Cu2InAlTe4 in I-4 was studied in PBE+D3, where its elastic Debye temperature equals 208.0 K. HfWTe₈ in P422, No. 89 (-2.25% (001) biaxial strain, out-of-plane dimension fixed) was studied in revPBE, where its theoretical band gap equals 0.00 eV. Within mBJ, ordered SrHf₀.₅Ti₀.₅O₃ in P4mm, No. 99 (remark: doubtful) is found to have a mean electron mass of 0.96 electron masses. ordered Sn₀.₇₅Si₀.₂₅O₂ in R-3, No. 148 (+2.4% (0001) biaxial strain, out-of-plane dimension fixed) was studied in MACE-MPA-0 (machine-learned potential), where its energy relative to the unstrained cell equals 20.18 meV/atom and its mean in-plane stress, positive in tension equals 12.13 GPa. Within LAK, ZrTaSi₂ in P2₁/m, No. 11 is found to have a theoretical band gap of 0.00 eV. Within PBEsol, Ru₂CoCu in Pmmm, No. 47 (+3% biaxial strain parallel to (001)) (remark: doubtful) is found to have a volume of 12.4 Å³ per atom. Within r2SCAN, Pb₂SbCl in P3m1, No. 156 is found to have a volume of 36.8 Å³ per atom. Within rSCAN, LiPtF6 in R-3 (+1.5% biaxial strain in the (0001) plane) is found to have a volume of 11.9 Å³ per atom. ordered Hf₀.₂₅Ti₀.₇₅Si in Pmn2₁, No. 31 (-1.5% biaxial strain parallel to (001)) was studied in PW91, where its energy relative to the unstrained cell equals 7.204 meV/atom and its mean in-plane stress, positive in tension equals -5.013 GPa. Within PBEsol, RuIrCo₂ in P4/mmm, No. 123 is found to have a volume of 11.9 Å³ per atom. Mg2ZnO3 in P-3m1 was studied in PBEsol (remark: doubtful), where its hole mass (harmonic mean over directions) equals 2.109 m_e. Within PBE+D3(BJ), ordered In₀.₅Ga₀.₅Se₀.₅Te₀.₅ in P-6m2, No. 187 (-0.5% biaxial strain parallel to (0001)) is found to have an energy relative to the unstrained cell of 0.436 meV/atom and a mean in-plane stress, positive in tension of -0.345 GPa.